* Al1 Ga2 N3 [#36]: PBE+D3(BJ) mixing enthalpy with respect to P63mc AlN and P63mc GaN 1.083 meV/atom
* ordered Al0.5Ga0.5N [#156]: DFT-PBE (remark: doubtful: it includes the strain energy of another functional's geometry) mixing enthalpy with respect to P63mc AlN and P63mc GaN 9.955 meV/atom